Calculated properties

We ran vdW-DF2 on Ga incorporated on the Al sublattice (site 1 of 4) in AgAl7 (R-3m) (sublattice concentration 1/28) (remark: doubtful: it includes the strain energy of another functional's geometry) and found that its energy of substitution is 0.51 eV.